LAK on r2SCAN geometries predicts that a Zn atom (bonded to 4 O and 1 H; to 4 O without the defect; 1.74 Å from the defect) at interstitial H (charge -1; as H on metal; nearest metals Zn at 1.6 Å, Zn at 1.7 Å, Ga at 2.5 Å, Ga at 2.8 Å and In at 3.5 Å) in a-InGaZnO4 (remark: such values missed their lab check; a learned potential made the glass; usually not the lowest form at this charge; includes a lasting rearrangement of the glass) has a ⁶⁷Zn quadrupole coupling C_Q (eQV_zz/h) of 27.2 MHz.